Computed values

| crystal | system | theory | remark | result |
|---|---|---|---|---|
| the reaction MoCl4* → MoCl3* + Cl* on Mo(321) precovered with 5.4 Al per nm² | 1.11 nm² cell | rev-vdW-DF2 | this method missed its lab check on clean surfaces' barriers; it may split as it lands | forward activation barrier from the adsorbed reactant 0.10 eV |
| amorphous In-Ga-Zn oxide (In:Ga:Zn = 3:2:1) | O atom (bonded to 1 In and 2 Ga at 1.83 to 2.17 Å), defect-free, quenched sample 7 | r2SCAN with semicore states | such values missed their lab check; a learned potential made the glass | ¹⁷O quadrupole coupling C_Q (eQV_zz/h) 4.52 MHz |
| glassy CaMgSi2O6 | one He atom | transition-state theory on rev-vdW-DF2 on r2SCAN+rVV10 geometries | not checked against measurements; a learned potential made the glass; uncertain by an order of magnitude or more; a real film may be far more permeable; in some cells what the saddle joins is unconfirmed, or the barrier is only a lower bound for its path | 5-cell median of log₁₀ permeability at 25 °C in the dilute limit, with permeability in mol·m/(m²·s·Pa) -28.9; 5-cell median of log₁₀ permeability at 200 °C in the dilute limit, with permeability in mol·m/(m²·s·Pa) -23.2; 5-cell median of log₁₀ permeability at 400 °C in the dilute limit, with permeability in mol·m/(m²·s·Pa) -20.3; 5-cell median of log₁₀ permeability at 900 °C in the dilute limit, with permeability in mol·m/(m²·s·Pa) -17.3 |
| α-cristobalite SiO2(101) with 4.9 single silanols per nm² | band of the bend of OH bonded to Hf and Si (mixed with the Si-O stretch of OH bonded to Si; bend of OH bonded to Si; the higher in wavenumber of 2 such; 2 modes per cell) at the reacting site before the step Hf-O-H* + AlMe3 → Hf-O-AlMe2* + CH4 (earlier: HfCl4 binds at O-H and loses Cl as HCl, then H2O replaces the grafted group's Cl with OH, releasing HCl (three times)), 1.6 nm² cell | r2SCAN+rVV10 | not checked against measurements | infrared intensity per cell for polarization perpendicular to the surface 17 km/mol |